First-principles data

[HSE06@PBE] In8Te2Se3S3 (Pm): calculated lowest direct band-gap energy E_dir = 1.063 eV